{"compound": "cuprite Cu₂O", "system": "N replacing O paired with an O monovacancy, charge -1, Cs but nearly C3v symmetry, local vibrational mode: the 2nd highest of 3", "method": "r²SCAN", "remark": "its lab check passed, but had no case like this; the structure may be metastable in r2SCAN", "harmonic wavenumber shift Δν for ¹⁵N-for-¹⁴N substitution at the defect's nitrogen atom [1/cm]": -18.2}
{"compound": "3C-SiC", "space_group": "F-43m", "system": "C on Si's site next to a vacancy of Si, 3C polytype, charge -1, Cs symmetry, local vibrational mode: the 2nd highest of 3, in a phonon gap", "method": "r²SCAN", "remark": "its lab check passed, but had no case like this", "¹²C→¹³C isotope shift of the harmonic frequency for the defect's C atom [1/cm]": -3.4}
{"compound": "ferroelectric orthorhombic HfO₂", "system": "La replacing Hf paired with N replacing O, charge +2, at a 3-fold site of O, C1 symmetry, local vibrational mode: the only one, mainly a stretch of O-N", "method": "r²SCAN", "remark": "its lab check passed, but had no case like this", "harmonic wavenumber shift Δν for ¹⁵N-for-¹⁴N substitution at the defect's nitrogen atom [1/cm]": -18.2, "change in harmonic vibrational frequency on ¹⁸O labelling of one ¹⁶O lying 1.45 Å from the N of the defect [1/cm]": -16.5}
{"compound": "anatase TiO2", "space_group": "I41/amd", "system": "Al on Ti's site next to N on O's site, charge +4, C1 symmetry, local vibrational mode: the highest of 4", "method": "r²SCAN", "remark": "its lab check passed, but had no case like this; the structure may be metastable in r2SCAN", "harmonic wavenumber shift Δν for ¹⁵N-for-¹⁴N substitution at the defect's nitrogen atom [1/cm]": -24.1}
{"compound": "ZnO", "system": "Na replacing Zn paired with Si replacing Zn, charge +1, C1 symmetry, local vibrational mode: the highest of 4, mainly a stretch of O-Si", "method": "r²SCAN", "remark": "its lab check passed, but had no case like this", "²⁸Si→³⁰Si isotope shift of the harmonic frequency for the defect's Si atom [1/cm]": -12.5, "change in harmonic vibrational frequency on ¹⁸O labelling of one ¹⁶O lying 1.63 Å from the Si of the defect [1/cm]": -25.5}
{"compound": "molybdenite (MoS₂)", "space_group": "P6₃/mmc", "system": "C replacing S paired with a S monovacancy, 2H polytype, at the measured lattice, charge 0, C3v symmetry, local vibrational mode: the highest of 2, 2-fold degenerate", "method": "r²SCAN", "¹²C→¹³C isotope shift of the harmonic frequency for the defect's C atom [1/cm]": -26.9}
{"compound": "C", "space_group": "Fd-3m", "system": "Al on C's site next to interstitial C, charge -2, Cs symmetry, local vibrational mode: the highest of 5 found about its light atoms, mainly a stretch of C-C", "method": "r²SCAN", "remark": "the defect has a further local mode, which wasn't calculated", "¹²C→¹³C isotope shift of the harmonic frequency for the defect's C atom [1/cm]": -36.6, "harmonic isotopic shift Δν relative to ¹²C on ¹³C labeling of a single site 1.32 Å from the C of the defect [1/cm]": -30.9}
{"compound": "zinc-blende GaP", "space_group": "F-43m", "system": "S on P's site next to interstitial H, charge 0, C3v symmetry, local vibrational mode: the 2nd highest of 3 found about its light atoms, a bend or wag of H across its bond to Ga, 2-fold degenerate", "method": "r²SCAN", "change in harmonic wavenumber upon deuteration at the defect's H site [1/cm]": -231.1, "harmonic isotopic frequency ratio ω_H/ωD (D substituted for the H atom of the defect)": 1.392}
{"compound": "CuAu-I ordered In₀.₅Ga₀.₅As", "system": "C replacing As paired with C replacing As, In and Ga in alternate (001) planes (the real alloy is mostly random), charge +2, C1 symmetry, local vibrational mode: the 4th highest of 4 found about its light atoms", "method": "r²SCAN", "remark": "may lie within the host's longitudinal optical band", "Δω_harm (¹²C→¹³C at both defect C atoms) [1/cm]": -2.4}
{"compound": "α-quartz GeO₂", "space_group": "P3₁21", "system": "Ge monovacancy paired with a H interstitial, charge -1, C1 symmetry, local vibrational mode: the highest of 5, mainly a stretch of O-H", "method": "r²SCAN", "remark": "rough, as the stretch pulls hard on its neighbours", "change in harmonic wavenumber upon deuteration at the defect's H site [1/cm]": -756.7, "harmonic isotopic frequency ratio ω_H/ωD (D substituted for the H atom of the defect)": 1.368, "change in harmonic vibrational frequency on ¹⁸O labelling of one ¹⁶O lying 1.02 Å from the H of the defect [1/cm]": -10.1}
{"compound": "cubic Sc2O3", "space_group": "Ia-3", "system": "N on O's site next to N on O's site, charge +2, C2 symmetry, local vibrational mode: the only one, mainly a stretch of N-N", "method": "r²SCAN", "remark": "its lab check passed, but had no case like this", "harmonic isotopic shift on replacing both ¹⁴N atoms of the defect with ¹⁵N [1/cm]": -49.4}
{"compound": "bixbyite In₂O₃", "system": "C replacing O paired with Sn replacing In, charge 0, C1 symmetry, local vibrational mode: the only one", "method": "r²SCAN", "remark": "its lab check passed, but had no case like this", "¹²C→¹³C isotope shift of the harmonic frequency for the defect's C atom [1/cm]": -26.1}
{"compound": "AlN", "system": "N interstitial paired with a N interstitial, charge +1, C1 symmetry, local vibrational mode: the 3rd highest of 3, shared by the defect's N and N", "method": "r²SCAN", "harmonic isotopic shift on replacing both ¹⁴N atoms of the defect with ¹⁵N [1/cm]": -22.9, "¹⁴N → ¹⁵N isotope shift of the harmonic frequency for an N atom 1.40 Å from the defect N atom [1/cm]": -12.5}
{"compound": "GaN", "system": "Li replacing Ga paired with Mn replacing Ga, charge 0, Cs symmetry, local vibrational mode: the 5th highest of 7, in a phonon gap", "method": "r²SCAN", "remark": "its lab check passed, but had no case like this", "harmonic frequency shift on replacing the defect's ⁷Li with ⁶Li [1/cm]": 9.3, "harmonic wavenumber shift Δν for ¹⁵N-for-¹⁴N substitution at one nitrogen atom 2.00 Å from the defect's lithium [1/cm]": -3.0}
{"compound": "HfZrO4", "space_group": "Pc", "system": "Sc on Hf's site next to Si on Hf's site, polar orthorhombic phase, Hf and Zr in alternate (001) planes, charge -1, C1 symmetry, local vibrational mode: the highest of 3, mainly a stretch of O-Si", "method": "r²SCAN", "remark": "its lab check passed, but had no case like this; the structure may be metastable in r2SCAN", "²⁸Si→³⁰Si isotope shift of the harmonic frequency for the defect's Si atom [1/cm]": -4.1, "change in harmonic vibrational frequency on ¹⁸O labelling of one ¹⁶O lying 1.67 Å from the Si of the defect [1/cm]": -30.7}
{"compound": "β-Ga₂O₃", "system": "Al replacing Ga paired with Si replacing Ga, charge +1, at a 6-fold site of Ga and a 4-fold site of Ga, Cs symmetry, local vibrational mode: the 2nd highest of 4", "method": "r²SCAN", "remark": "its lab check passed, but had no case like this", "²⁸Si→³⁰Si isotope shift of the harmonic frequency for the defect's Si atom [1/cm]": -11.7}